{"formula": "Rh₅Sb₃", "sg": "Cmmm, #65", "xc": "HISS", "average DOS within approximately ±0.2 eV of the Fermi level [states/eV per atom]": 0.602}
{"formula": "Zr₂TaC₃", "sg": "P3̄m1, #164", "xc": "DFT-LDA", "average DOS within approximately ±0.2 eV of the Fermi level [states/eV per atom]": 0.255}
{"formula": "LaPdGa₂Si", "sg": "Imm2, #44", "xc": "DFT (PBEsol)", "average DOS within approximately ±0.2 eV of the Fermi level [states/eV per atom]": 0.257, "Voigt–Reuss–Hill shear modulus [GPa]": 47.99, "modulus of elasticity (Hill average) [GPa]": 125.1, "ν_VRH": 0.303, "polycrystalline longitudinal sound velocity [km/s]": 4.787, "shear sound speed (polycrystalline) [km/s]": 2.543}
{"formula": "Cu2PtNi", "sg": "Pmmm", "xc": "vdW-DF-C09", "remark": "doubtful: the average over energy may be far from the value at the Fermi level itself, and can even change the other way", "average DOS within approximately ±0.2 eV of the Fermi level [states/eV per atom]": 1.349}
{"formula": "Ti₃Rh", "sg": "Pm3̄n, #223", "xc": "r2SCAN meta-GGA", "average DOS within approximately ±0.2 eV of the Fermi level [states/eV per atom]": 1.381}
{"formula": "TaPtCu", "sg": "P-6m2", "xc": "r2SCAN+rVV10", "average DOS within approximately ±0.2 eV of the Fermi level [states/eV per atom]": 0.543, "average v_F [10⁵ m/s]": 5.774, "free-carrier plasma energy averaged over all directions [eV]": 6.151, "ab-plane unscreened plasma frequency [eV]": 5.458, "Drude plasma energy ħω_p along the c axis [eV]": 7.343, "ρ × λ (directional average) [10⁻¹⁶ Ω m²]": 8.636}
{"formula": "Sn2SiC", "sg": "P3m1", "case": "+2% uniaxial strain along [0001], other dimensions held", "xc": "mBEEF", "average DOS within approximately ±0.2 eV of the Fermi level [states/eV per atom]": 0.122, "strain energy [meV atom⁻¹]": 4.033, "σ (uniaxial, tension positive) [GPa]": 3.626}
{"formula": "LaNiZnSi", "sg": "R3m, #160", "xc": "DFT (PBEsol)", "average DOS within approximately ±0.2 eV of the Fermi level [states/eV per atom]": 0.712, "average v_F [10⁵ m/s]": 3.323, "Voigt–Reuss–Hill shear modulus [GPa]": 41.08, "modulus of elasticity (Hill average) [GPa]": 107.6, "C11 [GPa]": 179.3, "C12 [GPa]": 81.58}
{"formula": "WPt₅", "sg": "R32, #155", "xc": "HSE06 hybrid DFT", "average DOS within approximately ±0.2 eV of the Fermi level [states/eV per atom]": 0.607}
{"formula": "MAX-phase Mo₂GaC", "case": "-2% uniaxial strain along [1-100]", "xc": "HSE06 hybrid DFT", "average DOS within approximately ±0.2 eV of the Fermi level [states/eV per atom]": 0.427, "strain energy [meV atom⁻¹]": 4.032, "σ (uniaxial, tension positive) [GPa]": -5.389}
{"formula": "ZrCr₂SiC₄", "sg": "P3m1, #156", "case": "on the lattice of TiCr2SiC4", "xc": "AM05", "remark": "doubtful: the average over energy may be far from the value at the Fermi level itself, and can even change the other way", "average DOS within approximately ±0.2 eV of the Fermi level [states/eV per atom]": 0.504}
{"formula": "Ba2CuAu", "sg": "R3m", "xc": "r2SCAN meta-GGA", "average DOS within approximately ±0.2 eV of the Fermi level [states/eV per atom]": 0.690, "average v_F [10⁵ m/s]": 3.609, "free-carrier plasma energy averaged over all directions [eV]": 2.361, "ab-plane unscreened plasma frequency [eV]": 2.286, "Drude plasma energy ħω_p along the c axis [eV]": 2.504, "ρ × λ (directional average) [10⁻¹⁶ Ω m²]": 47.88}
{"formula": "Sr2PtPd3", "sg": "R-3m", "case": "-0.8% biaxial strain in the (10-10) plane", "xc": "r2SCAN meta-GGA", "average DOS within approximately ±0.2 eV of the Fermi level [states/eV per atom]": 0.448, "strain energy [meV atom⁻¹]": 1.328, "avg. in-plane stress (+ = tension) [GPa]": -1.338}
{"formula": "VRh", "sg": "Pm3̄m, #221", "xc": "HSE06 hybrid DFT", "average DOS within approximately ±0.2 eV of the Fermi level [states/eV per atom]": 0.536, "spin polarization ratio near the Fermi energy [%]": 75.77, "largest single-site spin moment (m_max) [Bohr magnetons]": 1.800}
{"formula": "SrAgP", "sg": "P6̄m2, #187", "xc": "DFT (PBEsol)", "average DOS within approximately ±0.2 eV of the Fermi level [states/eV per atom]": 0.203, "average v_F [10⁵ m/s]": 3.604, "Voigt–Reuss–Hill shear modulus [GPa]": 35.90, "modulus of elasticity (Hill average) [GPa]": 90.70, "C11 [GPa]": 140.7, "C12 [GPa]": 59.48}
{"formula": "CaRuPtSi₂", "sg": "I4̄m2, #119", "xc": "MS1", "average DOS within approximately ±0.2 eV of the Fermi level [states/eV per atom]": 0.293}